Simulation summary

When an O atom (bonded to 3 In and 1 Zn at 1.93 to 2.45 Å) in amorphous InGaZnO4 of low density (5.24 g/cm³) (defect-free, quenched sample 1) is calculated with DFT (r2SCAN) (remark: such values missed their lab check; a learned potential made the glass), the quadrupole coupling C_Q of ¹⁷O is 3.68 MHz and the field-gradient asymmetry η is 0.44.